First-principles data

Q: What does a mean-field microkinetic model on r2SCAN+rVV10//rev-vdW-DF2 (worse than guessing on published processes) give for thermal ALD of Ru on Ru(0001) from Ru(EtCp)2, then O3 (doses: 10 Pa for 2 s then 100 Pa for 10 s, with 5 s purges) (remark: this model missed its lab check; the model has no sink for the precursor's carbon, so any that stays limits growth; self-limited growth, with solid RuO2 favoured)?
A: The net growth per cycle (GPC) of Ru at 300 °C is 1.3 atoms/nm².